| crystal | symmetry | case | method | result | measured |
|---|---|---|---|---|---|
| Ni2TaSn | #225 | - | r²SCAN | incompressibility 200 GPa | - |
| Cs2NaSbSe4 | #70 | - | r²SCAN+rVV10 | net spin moment 0.00 μB per atom | - |
| K2NiMnCl6 | #83 | transition: Néel | r²SCAN linear response | Curie-Weiss temperature from linear response -237 K; linear-response magnon bandwidth W 127 meV; magnon velocity from linear response 16.4 km/s | - |
| (SF2)(CSOF4) | #1 | - | r²SCAN+D4 | E_form -1.37 eV atom⁻¹ | - |
| ScOF | #59 | - | rev-vdW-DF2 | net spin moment 0.00 μB per atom | - |
| CePO4 | #121 | - | r²SCAN+U | calculated density 4.86 g/cm3; ΔE vs. competing phases 58 meV/atom | CePO4 (monazite, P21/c): density = 5.22 g/cm³ |
| ZrOSe | P4/nmm | - | G0W0@r²SCAN | lowest direct r2SCAN+G0W0 bandgap 1.59 eV; difference between the direct and fundamental band gaps (G0W0 from r2SCAN) 0.00 eV | - |
| CdFe2S4 | #82 | - | r²SCAN | calculated energy gap 0.93 eV | - |
| Zn3FeTe4 | #115 | - | HSE | calculated energy gap 2.16 eV | - |
| CaGeO3 perovskite | Pnma | - | HSE | E_form -2.30 eV atom⁻¹ | CaGeO3 (triclinic, P-1): formation enthalpy = -1285.3 kJ/mol (298 K) |
| K4(CO3)(O2) | #2 | - | GGA-PBEsol | volume 17.9 Å^3/atom | - |
| Pt3Ga2Al3 | #166 | - | r²SCAN | E_form -0.88 eV atom⁻¹ | - |